{"formula": "orthorhombic U3O7F", "sg": "Amm2", "xc": "r²SCAN+U", "shortest U–O distance [Å]": 2.07, "shortest U–F distance [Å]": 2.32}
{"formula": "triclinic Tl2CN2", "sg": "P-1", "xc": "r²SCAN+rVV10", "computed smallest direct gap [eV]": 2.12, "computed band-gap energy (incl. SOC) [eV]": 1.68}
{"formula": "CoCr2Se4", "sg": "C2/m", "xc": "r²SCAN shifted to the HSE06 gap", "static index of refraction (electronic only)": 3.59, "optical dielectric constant": 12.9, "refractive index at 589 nm": 4.03, "long-wavelength Δn": 0.221, "589 nm birefringence": 0.381, "lowest photon energy with direct absorption coefficient α_dir ≥ 1 μm⁻¹ [eV]": 1.43}
{"formula": "orthorhombic YbCo5P3", "sg": "Pnma", "xc": "r²SCAN", "average Bader volume per Yb atom [Å3]": 12.9, "average Bader volume per Co atom [Å3]": 10.4, "average Bader volume per P atom [Å3]": 14.0}
{"formula": "cubic TiCoRhSi", "sg": "F-43m", "xc": "r²SCAN", "interband ε_2 at 0.5 eV": 0.01, "interband ε_2 at 0.75 eV": 0.01, "interband ε_2 at 1 eV": 11, "interband ε_2 at 1.25 eV": 22, "interband ε_2 at 1.5 eV": 15, "interband ε_2 at 2 eV": 15}
{"formula": "triclinic MnHCl3", "sg": "P-1", "xc": "r²SCAN+U+rVV10 shifted to the HSE06 gap", "static index of refraction (electronic only)": 1.76, "optical dielectric constant": 3.11, "refractive index at 589 nm": 1.79, "long-wavelength Δn": 0.141, "589 nm birefringence": 0.151, "Abbe's number": 42}
{"formula": "Rb2GaVF6", "sg": "R-3m", "xc": "r²SCAN+U", "computed band gap E_g [eV]": 1.85}
{"formula": "cubic CrMnFeGe", "sg": "F-43m", "xc": "r²SCAN+SOC", "Cr orbital magnetic moment (spin quantization axis along a) [μB]": -0.007, "Mn orbital magnetic moment (spin quantization axis along a) [μB]": 0.008, "Fe orbital magnetic moment (spin quantization axis along a) [μB]": -0.014}
{"formula": "trigonal Cs3KCu2F9", "sg": "P-3m1", "xc": "r²SCAN", "net spin moment [Bohr magnetons per atom]": 0.00}
{"formula": "CsAgMoBr6", "sg": "C2", "xc": "HSE06", "highest Mo on-site moment magnitude within atom-centered spheres [μB]": 2.13, "highest Ag on-site moment magnitude within atom-centered spheres [μB]": 0.29, "highest Br on-site moment magnitude within atom-centered spheres [μB]": 0.12}
{"formula": "monoclinic Ba2Hg3Pd7O14", "sg": "C2/m", "xc": "r²SCAN", "lightness in the CIE L*a*b* color space": 64, "a* coordinate in CIELAB color space": 2, "b* value": 0.00, "colour coordinate C* (CIELAB)": 2}
{"formula": "monoclinic Na2CoO3", "sg": "C2/m", "xc": "r²SCAN+U", "mean Bader effective charge Q_B of Na [e]": 0.86, "mean Bader effective charge Q_B of Co [e]": 1.63, "mean Bader effective charge Q_B of O [e]": -1.12}